Calculated properties

We ran r2SCAN+rVV10 on Rb2KCaCl5 [Immm] and found that its electron band mass is 0.50 m₀.

We ran r2SCAN+rVV10 on C32H26O2 [P-1] and found that its electron band mass is 5.70 m₀.

We ran r2SCAN+U+rVV10 on Tl3Cd2MnCl9 [P-3m1] and found that its electron band mass is 0.33 m₀.

When PaSbS4 [C2/m] is calculated with r2SCAN+rVV10, the electron band mass is 3.10 m₀.

When NaGe2VO6 [C2/c] is calculated with r2SCAN+U, the electron band mass is 16.00 m₀.

When Li4GdUO6 [C2] is calculated with r2SCAN+U, the electron band mass is 18.00 m₀.

We ran r2SCAN+rVV10 on NaCaTaS4 [P21/m] and found that its electron band mass is 1.20 m₀.

We ran r2SCAN+rVV10 on SnOF2 [Pca2_1] and found that its electron band mass is 0.44 m₀.

When CaSiO3 [C2/c] is calculated with r2SCAN, the electron band mass is 0.48 m₀.

When Tl2CdBr3Cl [Immm] is calculated with r2SCAN+rVV10, the electron band mass is 0.35 m₀.

We ran r2SCAN on K(IF5)2(HF2) [I4/mcm] and found that its electron band mass is 1.90 m₀.

We ran r2SCAN+U on HgNiF2 [Fdd2] and found that its electron band mass is 1.40 m₀.